I4O3SZr2 (P1, triclinic)
functional: rev-vdW-DF2
remark: doubtful: it relaxed to a cell whose proportions differ from the given one's by over 8%
ΔH_mix relative to ZrS2I2 (P-1) and ZrO2I2 (P-1): -34.74 meV atom⁻¹